Simulation summary

AgCa2Pt2 (Immm), (0 1 1) face, Ag-terminated, with Pt beneath and, on the other side, Pt-terminated, with Ca beneath
functional: DFT (r2SCAN)
γ_avg: 1.08 J/m2
average isotropic surface stress (positive = tensile): 0.8 N/m

InMg2N4Sb (Pmn21), In-site Pm (PmIn), in equilibrium with the phases into which the crystal would decompose
functional: r2SCAN with HSE06 band edges
formation energy at the VBM for charge state +1: 0.18 eV
formation energy at the VBM for charge state 0: 0.35 eV

CN2O4Pr2Si (P-1), (1 0 0) face, N-terminated, with Pr beneath, from the bulk band edges
functional: hybrid DFT (HSE06)
remark: 4f levels left out
electron affinity χ: 0.7 eV

monoclinic HfO2 (P21/c), N on O's site next to interstitial F
functional: DFT (r2SCAN)
remark: N_O–F_i can rearrange into a lower defect; F_i can rearrange into a lower defect
pairing energy for (N(O)–F(i)) (q = -2) from N(O) (q = -1) + F(i) (q = -1) (> 0 is attractive): -0.12 eV

As2CuGa3Te2 (P-4m2), Ga-site Mg (MgGa), site 2f at 0.5 0.5 0.27, in the growth that favours it most
functional: r2SCAN+rVV10 with HSE06 band edges
energy of defect formation with the Fermi level at the gap centre: 0.36 eV

AgCd2AlS4 (I-42m), Al vacancy
functional: r2SCAN with HSE06 band edges
remark: further charges may be stable
(0/-) charge transition level above the VBM: 1.22 eV
(0/-) charge transition level below the CBM: 1.25 eV
(-/2-) charge transition level above the VBM: 1.92 eV
(-/2-) charge transition level below the CBM: 0.55 eV
(2-/3-) charge transition level above the VBM: 1.96 eV
(2-/3-) charge transition level below the CBM: 0.51 eV

Bi2SrZn (I4/mmm), (0 0 1) face, terminated by a half-occupied layer of Sr, with 2 Bi beneath
functional: r2SCAN+rVV10
electron work function: 1.8 eV

La6P5F (C2/m), (001) surface, ending in half a plane of P2F over 3 La
functional: r2SCAN+rVV10
P surface-atom displacement along the outward normal, referenced to the slab center: -0.25 angstrom
F surface-atom displacement along the outward normal, referenced to the slab center: -0.85 angstrom